First-principles data

We ran rev-vdW-DF2 on CHCHCHC* → CCHCHC* + H* on N/Ti-terminated TiN(100) (remark: not checked against measurements) and found that its reaction energy E_rxn, non-interacting separate adsorbates is 1.04 eV.
When the etch step *Hf + *OH + HF(g) → *Hf-F + H2O(g) (HF turning OH into H2O) on hydroxylated monoclinic HfO2(-111), with 2.3 terminal OH and 2.3 bridging OH per nm² (1.31 nm² cell) is calculated with r2SCAN+rVV10, the d_Hf-F (new bond, product) is 2.13 Å.
We ran r2SCAN+rVV10 on MeOH adsorbed on hydroxylated monoclinic ZrO2(-111), with 4.5 bridging OH per nm² (non-dissociative adsorption, θ = 0.75 nm⁻²) (remark: not checked against measurements; a bond of the surface opens) and found that its adsorption energy (negative if bound) is -1.35 eV.
When a superlattice of alternating (110) layers of perovskite SrTiO3 and BaTiO3 (1 and 3 cation planes in turn, stress-free, space group Pm, pseudocubic axes a ≤ b) is calculated with LDA (remark: not checked against measurements), the cell length a is 3.927 Å, the length of lattice vector b is 3.927 Å, the c-axis length is 3.918 Å, the formula-unit volume is 60.44 Å³, the average cation–anion–cation bond angle between linked octahedra is 174.9 deg and the largest departure of a unit-cell angle from 90° is 0.1 deg.
When Be at the C position (Be(C)) in 4H-CSi in #186 (4H, C(k) site, q = -2) is calculated with GGA-PBEsol, the Be-Si bond length (3 nearest Si atoms) is 1.94 Å, the stretching force constant between beryllium and each of its 3 nearest silicon atoms is 14.5 eV/Å², the d(Be–Si) for the 4th nearest Si atom is 1.95 Å and the spring constant along the line from beryllium to the 4th closest silicon atom is 13.7 eV/Å².
We ran HSE06 ΔSCF on r2SCAN+rVV10 geometries on a Sn atom (bonded to 4 C) of gaseous tetraethyltin (SnEt4) (isolated, in vacuum) (remark: its calibration, in a metal, may not carry over) and found that its Sn 3d5/2 BE (vs. E_vac, one-point calibration to experiment) is 490.82 eV.
When a surface Ru atom (bonded to H and 9 Ru, and to Si of the adsorbate; 0.1 Å above the adsorbate-free surface's top heavy atom; one of 3 alike) beside reacted SiH4 (split into SiH (on Ru) and 3 × H (on Ru)) on bare (0001)-oriented ruthenium surface (coverage 0.99 × 10¹⁴ cm⁻²) is calculated with RPBE ΔSCF on r2SCAN+rVV10 geometries (remark: its lab check passed, but had no case like this; other products may be lower), the Ru 3d5/2 core-electron binding energy (CEBE) from EF on a scale anchored to one measured line is 279.65 eV and the Ru 3d5/2 BE shift from the substrate signal is -0.35 eV.
When the aqueous conversion of [Sn(NH3)3(H2O)2]²⁺ (roughly square pyramidal, singlet) to [Sn(NH3)3]²⁺ (trigonal pyramidal, singlet) (balanced by liquid water) is calculated with LC-ωPBE-D3(BJ)/SMD//B3LYP-D4 with no outer waters (remark: not checked against measurements), the change in standard Gibbs free energy at 25 °C is -10.2 kJ mol⁻¹.
We ran B2GP-PLYP-D3(BJ)//ωB97X-D3(BJ) on the InCl(NH2) + Cl⁺ + 2e⁻ channel in the electron ionization of gas-phase InCl2(NH2) (remark: not checked against measurements) and found that its 0 K thermochemical limit for the reaction is 16.67 eV.
We ran r²SCAN on a Ga atom (neighbours O at 1.86, 1.87, 1.96 and 2.23 Å; nearest metal Zn at 2.87 Å; 1.9 Å from the defect) with the most spin in its sphere at an O vacancy (charge +1; the missing O was bonded to 2 Ga and 1 Zn; nearest metals Zn at 1.8 Å, Ga at 1.9 Å, Ga at 2.3 Å, Zn at 2.8 Å and Ga at 3.4 Å) in a-GaZnO (Ga:Zn = 1:2) (remark: not checked against measurements; a learned potential made the glass; it may ionize in a larger cell; this method's Ga and In couplings were 30 to 70% too small in two measured radicals; the isotropic part lacks core polarization; this form is never the stable one in HSE06) and found that its ⁶⁹Ga isotropic hyperfine coupling constant is 1427 MHz, its smallest-magnitude principal value of the ⁶⁹Ga hyperfine tensor is 1377 MHz, its ⁶⁹Ga hyperfine coupling Ayy (intermediate-magnitude principal value) is 1382 MHz and its ⁶⁹Ga hyperfine tensor eigenvalue of greatest magnitude is 1523 MHz.
When the reaction Si-O + HF → Si-F + H-O of one molecule with one Si-O bond in OSG network (SiCOH) of composition Si27C18O45H54 with 1.5 silicon atoms per CH3 group (for one 1.64 Å Si–O bond selected for low transition-state energy, attacked Si coordinated by 3 O and 1 C, leaving O by 2 Si, Si–O–Si angle 127°) is calculated with r2SCAN on r2SCAN+rVV10 geometries (remark: the same calculation in r2SCAN+rVV10 missed its lab check on reaction energies; the glass is a bond-switching model), the ΔEr with respect to the isolated gas molecule and the empty glass host (exothermic if < 0) is -0.50 eV.
We ran r2SCAN+rVV10 on a free-standing (001) film of 6 cation layers cut from polar orthorhombic (Pca21) HfO2 (polar axis c, 1×2 cell, with 2 × (OH⁻ added on the positive face and H⁺ added on the negative face), doped with 1 Ce for Hf per 52 Å² cell, dopants in the outermost cation layer at the polarization's positive face) (remark: not checked against measurements; sensitive to the arrangement of H) and found that its change in E_vac(positive polar face) − E_vac(negative polar face) due to doping is 0.02 eV.
We ran ωB97M-V//r2SCAN+rVV10 on the reaction O-H* + SiMe2(nBu)(NMe2) → O-SiMe2(nBu)* + HNMe2 (SiMe2(nBu)(NMe2) = butyl(dimethylamino)dimethylsilane) on amorphous Al2O3 surface with an OH density of 7.2 nm⁻² (cell footprint 2.22 nm²) (remark: not checked against measurements; one patch of a glass that a learned potential made; the slab has a lower form) and found that its ΔEr for forming the adsorbed products from the non-interacting reactants is -1.66 eV, its reaction energy from the separated reactants to the separated products is -1.24 eV and its desorption energy of the gaseous by-product is 0.42 eV.
We ran PBEsol on HSE06 geometries on the model's 3 Si atoms bonded to three O and one N in the amorphous Al2SiO5 in a stack of Al2SiO5/GaN(0001) interface (remark: atoms' shifts narrowly missed their lab check; one small model of the interface; the frozen core made Si's shifts 12% too large in test molecules) and found that its average Si 2p binding-energy shift in the initial-state approximation, referenced to the mean of the silicon atoms inside the amorphous Al2SiO5 is 0.10 eV, its minimum initial-state ΔBE(Si 2p) vs. mean line in the a-Al2SiO5 interior is -0.27 eV and its max initial-state ΔEB(Si 2p) relative to the average EB inside the amorphous Al2SiO5 is 0.66 eV.
We ran optB88-vdW//PBE0-D3(BJ) on the gas-phase reaction WO2Cl2 → WOCl2 + O (remark: not checked against measurements; a ground state's spin is unsure) and found that its heat of reaction, ΔH, at 298 K is 732.3 kJ mol⁻¹.
We ran optB88-vdW//rev-vdW-DF2 on atomic F adsorbed on Al-terminated γ-TiAl(110) (remark: the same calculation in rev-vdW-DF2 missed its lab check) and found that its adsorption energy E_ads (negative = bound) is -5.37 eV and its ΔE_form (ref. HF(g) and H2(g)) is -1.57 eV.